Y₆PbGeC₂ (space group Fm-3m) by HSE06 (remark: doubtful: it includes the strain energy of another functional's geometry) => ΔE_mix vs. Pm-3m Y₃GeC and Pm-3m Y₃PbC 5.805 meV atom⁻¹